Computed values

Task: estimate the scalar-relativistic MP2 result for the isolated neutral C–Pb diatomic system (lowest potential curve found, separated-atom asymptote set to zero) (remark: not checked against measurements).
Answer: interaction energy (0.3 Å apart) 3181.7 eV, interaction energy (0.35 Å apart) 2154.3 eV, interaction energy (0.4 Å apart) 1512.1 eV, interaction energy (0.45 Å apart) 1095.0 eV, interaction energy (0.5 Å apart) 809.5 eV and interaction energy (0.6 Å apart) 456.3 eV

Task: estimate the PBEsol ΔSCF on r²SCAN+rVV10 geometries result for a surface As atom (bonded to 3 Ga; level with the surface's top heavy atom; one of 6 alike) of clean GaAs(110) (remark: its calibration, in a metal, may not carry over).
Answer: core-level As 3d5/2 binding energy (from the vacuum level, calibrated to one measured line) 45.57 eV